First-principles data

## triclinic MgNiW2O8 (P1, triclinic)
DFT-HSE06 results
calculated band gap: 4.67 eV

## monoclinic ordered RuSb1.5As0.5 (Pm, monoclinic)
DFT-HSE06 results
calculated E_g^dir: 0.95 eV
calculated band gap in the presence of spin-orbit coupling: 0.43 eV
calculated SOC-corrected minimum direct gap: 0.90 eV

## SrRhGa4 (Pmma)
DFT-r2SCAN results
nearest-neighbour bond length d(Rh–Ga): 2.36 Å
nearest-neighbour bond length d(Sr–Rh): 3.12 Å

## triclinic C10H12CdN10O12 (P-1, triclinic)
r²SCAN+rVV10 results
stiffness coefficient c24: -2.7 GPa
stiffness coefficient c25: -12.8 GPa
stiffness coefficient c26: 11.9 GPa
stiffness coefficient c34: -0.3 GPa
stiffness coefficient c35: -13.5 GPa
stiffness coefficient c36: 1.6 GPa